Simulation summary

Q: What does r2SCAN give for BiInPd2Sn (space group C2/m, No. 12)?
A: The avg. 1NN shell distance (Pd site) is 2.816 angstrom.